First-principles data

diamond-cubic Ge (space group Fd-3m), Al on Ge's site, at the measured lattice, charge -1, atom: Ge with 1 Al at 2.44 Å and 3 Ge at 2.44 Å, 2.4 Å from the defect
functional: PBEsol ΔSCF on r2SCAN geometries
remark: such values missed their lab check; one k-point can split like atoms by about 0.3 eV
Ge 2p core-level shift relative to the perfect crystal: -0.54 eV

otherwise hydrogen-covered silicon (001)-(2×1) surface with SB steps in the nonrebonded configuration, reaction CH3* + H* → CH4(g) (recombinative desorption) at two neighbouring atoms of a step's edge (Si-CH3 and Ge-H), lateral cell area of 4.73 nm²
functional: HSE06-D3(BJ)//r2SCAN+rVV10 with a ωB97M-V cluster correction
remark: r2SCAN+rVV10 missed its lab check on barriers; a spin crossing wasn't calculated; a state with two lone dangling bonds may have a lower, spin-polarized form
E_a: 3.00 eV

an adlayer of CHC on Si-terminated C54-TiSi2(111), 1.36 nm² cell
functional: RPBE//rev-vdW-DF2
remark: not checked against measurements; the surface itself rearranges; a forced packing, past saturation
integral formation energy per adsorbate at 12.5 nm⁻², CH4(g)/H2(g) references: 4.44 eV

bcc W(110) / 1 atomic plane of rock-salt TiN(001) / bcc W(110) junction, bottom-up layer order, 15:12:15 surface meshes in the common cell, largest strain 2.2%, in-plane misorientation of close-packed rows 8° between layers 1 and 2 and 8° between layers 2 and 3
functional: RPBE
remark: the same calculation in r2SCAN missed its lab check; an idealized interface; a layer is distorted or partly rebuilt; a lower structure may exist
thermodynamic work of adhesion, upper tungsten on TiN: 3.51 J m-2

antiparallel bilayer PtSe2 sliding from AbC AcB to AbC BaC stacking, 1 GPa out-of-plane compression, bottom-to-top site notation, anions capitalized
functional: r2SCAN+rVV10
remark: this method missed its lab check
Frenkel–Kontorova width of a shear-type domain wall: 2.64 nm

amorphous SiO2 surface bearing 4.1 OH groups per nm², inhibitor layer of hexanethiol (bound by HexSH + OH* → C6H13S* + H2O), slab cell with a surface area of 1.45 nm²
functional: ωB97M-V//r2SCAN+rVV10
remark: r2SCAN+rVV10 missed its lab check on layers' densities and losses; one patch of a glass that a learned potential made; the full layer is unfavourable at 200 °C and 100 Pa; the slab has a lower form; this layer may not form
saturation packing density, limited by available sites or by a loss of over 0.7 eV in energy gain relative to the first molecule: 3.4 molecules per nm²

B_Al substitutional defect at the 180° DW on (21-30) in wz-AlN, kinked IDB*, kink spacing 2½ cells, migrating by kink motion, charge state 0, one defect per 82 Å² of wall
functional: LDA on r2SCAN+rVV10 geometries
remark: not checked against measurements
defect–domain-wall binding energy (positive = attractive): 0.197 eV
magnitude of the defect energy difference between the two domains: 0.001 eV

gaseous ReF, name: rhenium monofluoride
functional: binary-encounter-Bethe (BEB) theory on Hartree-Fock orbitals with an ωB97M-V threshold
remark: not checked against measurements; its ionization threshold is unsure; Hartree-Fock's electronic state may differ from DFT's; a ground state's spin is unsure
total electron-impact ionization cross section Q_ion(10 eV): 0.274 Å²
total electron-impact ionization cross section Q_ion(12 eV): 0.685 Å²
total electron-impact ionization cross section Q_ion(15 eV): 1.49 Å²
total electron-impact ionization cross section Q_ion(20 eV): 2.73 Å²
total electron-impact ionization cross section Q_ion(30 eV): 4.44 Å²
total electron-impact ionization cross section Q_ion(50 eV): 5.68 Å²

second intermediate in the aqueous cleavage of the Si-O bond of Si(OH)3-OB(OH)2 (a cluster model of borosilicate glass) by HF, 3 further explicit waters, etchant at 1 mol/L, associative path; at this point: adduct
functional: ωB97M-V/SMD//B3LYP-D4
Wiberg bond index (WBI) for the Si-O bond to the departing group: 0.35
IAO atomic charge at the Si centre: 1.94 e
IAO-derived partial atomic charge on the O being displaced: -0.71 e
WBI of the newly formed Si–F bond: 0.53

N on O's site in amorphous In-Ga oxide (In:Ga = 3:1), charge -1, as a nitride ion, with N bonded to Ga at 2.14 Å, In at 2.17 Å, In at 2.22 Å, In at 2.28 Å, In at 2.56 Å
functional: DFT (r2SCAN)
remark: a learned potential made the glass
highest harmonic vibrational frequency of the defect atoms (host fixed): 561 cm^-1
AIM charge q(N) of that atom: -1.60 e

bare Ru(0001), reaction Ru(cymene)(chd) → C16H21Ru* + H* (by C-H scission; Ru(cymene)(chd) = (1,3-cyclohexadiene)(p-cymene)ruthenium) at a full inhibitor layer of aniline (bound by aniline → C6H6N* + ½ H2; 1.9 per nm²), less one molecule per cell,, 1.57 nm² cell
functional: r2SCAN+rVV10
transition-state C–H distance (reacting atoms): 1.53 Å
transition-state H–Ru distance (reacting atoms): 1.65 Å
transition-state C–Ru distance (reacting atoms): 2.14 Å

fourth transition state in the aqueous cleavage of the Si-N bond of Si(NH2)3-NHSiH3 (a cluster model of silicon nitride) by water (helped by NH4⁺), 3 further explicit waters, etchant at 1 mol/L, associative path; at this point: H transfer
functional: ωB97M-V/SMD//B3LYP-D4
Wiberg bond index (WBI) for the Si-N bond to the departing group: 0.56
IAO atomic charge at the Si centre: 1.71 e
IAO-derived partial atomic charge on the N being displaced: -1.05 e

InGaZnO4 (indium gallium zinc oxide) (space group P2/m), Pt dopant on a Ga site, Ga and Zn ordered in rows, charge 0, spin 1/2, about Cs symmetry, nucleus: In with 6 O at 2.14 to 2.23 Å, 3.64 Å from the atom with the most spin, mean of 2 alike
functional: r2SCAN on HSE06 geometries
remark: the isotropic part lacks core polarization
¹¹⁵In isotropic hyperfine constant: -5.72 MHz
b(¹¹⁵In) (A∥ = a + 2b): 0.28 MHz

2H-MoTe2:Nb (P63/mmc, 12.5% Mo-site substitution, [Nb] = 1.6×10²¹ cm⁻³), layered crystal in bulk form, neutral dopant superlattice, r2SCAN+rVV10 cell parameters of the undoped host, SOC excluded
functional: TASK on r2SCAN+rVV10 geometries
remark: the same calculation in HSE06 missed its lab check
Burstein–Moss shift of the undoped host at the same hole concentration in the rigid-band approximation: 0.194 eV
rigid-band m*_opt of the dopant-free host at matched hole concentration: 1.26 m_e
unscreened plasma energy E_p for an equal density of holes in the frozen band structure of the undoped crystal: 1.33 eV

Si(001)-(2×1):H with rebonded SB steps, reaction SiCl4(g) + H* → SiCl3* + HCl(g) (exchange with a surface group; the two bonds swap partners) at a surface Si atom that is rebonded to a step, lateral cell area of 4.73 nm²
functional: r2SCAN+rVV10
Si-Si bond length of the newly formed bond in the product: 2.32 Å

transition state of the gas-phase reaction Ru(C2H5)Cp(CO)2 + Si(OH)(NH2)3 → Ru(OSi(NH2)3)(C2H5)(CO)2 + CpH, singlet path; second reactant: a molecular model of a silanol on nitride; surface modeled: silicon nitride
functional: ωB97X-D3(BJ)
remark: another of the model's groups binds in the highest saddle, which may lie too low
length of the developing hydrogen–carbon bond: 1.39 Å
forming-bond H-C Mayer BO: 0.51